DFT results

Ga0.65Sc0.35TaO4 in P2/c, random alloy
functional: HSE06
energy of the lowest conduction band near the k-point (0.12, 0, 0.36) above the valence-band top: 5.47 eV
E<sub>g</sub> to the CB edge at the BZ-boundary k-point (0, 0.5, 0): 5.72 eV
energy of the lowest conduction band near the k-point (0.29, 0.49, 0.35) above the valence-band top: 5.77 eV
energy of the lowest conduction band near the k-point (0.05, 0.5, 0.34) above the valence-band top: 5.78 eV
energy of the lowest conduction band near the k-point (0.36, 0, −0.39) above the valence-band top: 5.85 eV

CdTe, Ru<sub>Cd</sub>
functional: r²SCAN+rVV10 with HSE06 band edges
emission bandwidth at 300 K for electron capture by a center of charge +1: 0.25 eV